DFT results

| formula | space group | system | functional | result |
|---|---|---|---|---|
| CuCdAlTe3 | No. 8 | - | r2SCAN+rVV10 | isochoric specific heat at 298 K 0.243 J/(g K) |
| Bi2MoO6 | No. 29 | T = 300 K | r2SCAN | frequency below which heat is carried in 100 nm grains (50%) 81 cm-1; frequency below which heat is carried in 100 nm grains (90%) 496 cm-1 |
| CuRhSnS4 | No. 74 | T = 300 K | r2SCAN | lattice thermal conductivity (a) 7.9 W/(m K); lattice thermal conductivity (b) 7.3 W/(m K); lattice thermal conductivity (c) 7.3 W/(m K) |
| InGaAlSb3 | No. 44 | T = 600 K | r2SCAN+rVV10 | frequency below which heat is carried (50%) 33 cm-1; frequency below which heat is carried (90%) 81 cm-1 |